Computed values

According to B2GP-PLYP-D3(BJ)//ωB97X-D3(BJ), the gas-phase dissociative electron attachment e⁻ + SnH(vinyl) → Sn(vinyl)⁻ + H (remark: not checked against measurements) has a thermochemical threshold energy at 0 K of 1.54 eV.
At the PBE0-D3(BJ)//ωB97X-D3(BJ) level, the RhCl⁺ + OH + 2e⁻ channel in electron ionization of gas-phase RhCl(OH) (remark: not checked against measurements) shows a thermochemical threshold energy at 0 K of 11.89 eV.
At the r2SCAN-D4//ωB97X-D3(BJ) level, the gas-phase dissociative electron attachment e⁻ + InMeCl2 → InMeCl⁻ + Cl (remark: not checked against measurements) shows a thermochemical threshold energy at 0 K of 1.89 eV.
At the PBE0-D3(BJ)//ωB97X-D3(BJ) level, dissociative electron attachment to gas-phase CF3Cl yielding F⁻ and CF2Cl (remark: not checked against measurements) shows a thermochemical threshold energy at 0 K of 1.87 eV.
According to ωB97M-V//ωB97X-D3(BJ), dissociative electron attachment to gas-phase SnClI3 yielding SnI3⁻ + Cl (remark: not checked against measurements) has a thermochemical threshold energy at 0 K of -0.50 eV.
According to ωB97M-V//ωB97X-D3(BJ), dissociative electron attachment to gas-phase ReO2F yielding ReO2⁻ + F (remark: not checked against measurements) has a thermochemical threshold energy at 0 K of 3.45 eV.
According to PBE0-D3(BJ)//ωB97X-D3(BJ), the gas-phase ion-pair formation e⁻ + Si(NEt2)(OMe)2 → Si(NEt2)(OMe)⁺ + OCH3⁻ + e⁻ (remark: not checked against measurements) has a thermochemical threshold energy at 0 K of 9.00 eV.
At the ωB97M-V//ωB97X-D3(BJ) level, the gas-phase dissociative ionization e⁻ + iPr → C3H6⁺ + H + 2 e⁻ (parent molecule: isopropyl radical) (remark: not checked against measurements) shows a thermochemical threshold energy at 0 K of 10.98 eV.